First-principles data

We ran PBEsol, with HSE06's band energies on 2H-MoSe₂ (carriers: electrons) and found that its electron mobility μe along the most favorable axis, from full electron–phonon matrix elements is 84 cm² V⁻¹ s⁻¹, its μe ⊥ c (tetragonal, trigonal or hexagonal) is 84 cm² V⁻¹ s⁻¹, its c-axis electron mobility (tetragonal, trigonal or hexagonal) is 79 cm² V⁻¹ s⁻¹, its density-of-states-mass-weighted electron mobility is 330 cm² V⁻¹ s⁻¹, its electron momentum relaxation time is 32 fs and its n-type Seebeck coefficient magnitude predicted by that model for 10¹⁸ carriers/cm³ is 560 uV/K. We ran PBEsol, with HSE06's band energies on Br₄Ge (space group P4̄3m) (carriers: electrons) and found that its electron mobility μe along the most favorable axis, from full electron–phonon matrix elements is 67 cm² V⁻¹ s⁻¹, its weighted electron mobility μ(m*_DOS/me)^(3/2) is 29 cm² V⁻¹ s⁻¹, its electron momentum relaxation time is 20 fs, its n-type Seebeck coefficient magnitude predicted by that model for 10¹⁸ carriers/cm³ is 390 uV/K, its acoustic phonon contribution to electron resistivity (to the nearest 5%) is 20 % and its conduction-band density-of-states mass from the HSE06 band structure is 0.58 m_0. When CaGeO₃ perovskite (space group Pnma) (carriers: electrons) is calculated with PBEsol, with HSE06's band energies, the electron mobility μe along the most favorable axis, from full electron–phonon matrix elements is 160 cm² V⁻¹ s⁻¹, the weighted electron mobility μ(m*_DOS/me)^(3/2) is 44 cm² V⁻¹ s⁻¹, the electron momentum relaxation time is 37 fs, the n-type Seebeck coefficient magnitude predicted by that model for 10¹⁸ carriers/cm³ is 340 uV/K, the acoustic phonon contribution to electron resistivity (to the nearest 5%) is 5 % and the conduction-band density-of-states mass from the HSE06 band structure is 0.45 m_0. We ran PBEsol, with HSE06's band energies on zinc-blende CSi (carriers: electrons) and found that its electron mobility μe along the most favorable axis, from full electron–phonon matrix elements is 2300 cm² V⁻¹ s⁻¹, its weighted electron mobility μ(m*_DOS/me)^(3/2) is 1200 cm² V⁻¹ s⁻¹, its electron momentum relaxation time is 380 fs, its n-type Seebeck coefficient magnitude predicted by that model for 10¹⁸ carriers/cm³ is 390 uV/K, its acoustic phonon contribution to electron resistivity (to the nearest 5%) is 50 % and its conduction-band density-of-states mass from the HSE06 band structure is 0.66 m_0. When NaSbTe₂ (space group R3̄m) (carriers: electrons) is calculated with PBEsol, with HSE06's band energies, the electron mobility μe along the most favorable axis, from full electron–phonon matrix elements is 560 cm² V⁻¹ s⁻¹, the μe ⊥ c (tetragonal, trigonal or hexagonal) is 560 cm² V⁻¹ s⁻¹, the c-axis electron mobility (tetragonal, trigonal or hexagonal) is 110 cm² V⁻¹ s⁻¹, the density-of-states-mass-weighted electron mobility is 51 cm² V⁻¹ s⁻¹, the electron momentum relaxation time is 42 fs and the n-type Seebeck coefficient magnitude predicted by that model for 10¹⁸ carriers/cm³ is 290 uV/K. When Al₂InSb₃ (space group Imm2) (carriers: electrons) is calculated with PBEsol, with HSE06's band energies, the electron mobility μe along the most favorable axis, from full electron–phonon matrix elements is 800 cm² V⁻¹ s⁻¹, the weighted electron mobility μ(m*_DOS/me)^(3/2) is 560 cm² V⁻¹ s⁻¹, the electron momentum relaxation time is 83 fs, the n-type Seebeck coefficient magnitude predicted by that model for 10¹⁸ carriers/cm³ is 430 uV/K and the conduction-band density-of-states mass from the HSE06 band structure is 0.85 m_0. When Te₂TlY (space group R3̄m) (carriers: electrons) is calculated with PBEsol, with HSE06's band energies, the electron mobility μe along the most favorable axis, from full electron–phonon matrix elements is 41 cm² V⁻¹ s⁻¹, the μe ⊥ c (tetragonal, trigonal or hexagonal) is 41 cm² V⁻¹ s⁻¹, the c-axis electron mobility (tetragonal, trigonal or hexagonal) is 27 cm² V⁻¹ s⁻¹, the density-of-states-mass-weighted electron mobility is 180 cm² V⁻¹ s⁻¹, the electron momentum relaxation time is 18 fs and the n-type Seebeck coefficient magnitude predicted by that model for 10¹⁸ carriers/cm³ is 590 uV/K. We ran PBEsol, with HSE06's band energies on zinc-blende AlAs (space group F-43m) (carriers: electrons) and found that its electron mobility μe along the most favorable axis, from full electron–phonon matrix elements is 540 cm² V⁻¹ s⁻¹, its weighted electron mobility μ(m*_DOS/me)^(3/2) is 350 cm² V⁻¹ s⁻¹, its electron momentum relaxation time is 100 fs, its n-type Seebeck coefficient magnitude predicted by that model for 10¹⁸ carriers/cm³ is 400 uV/K, its acoustic phonon contribution to electron resistivity (to the nearest 5%) is 15 % and its conduction-band density-of-states mass from the HSE06 band structure is 0.75 m_0.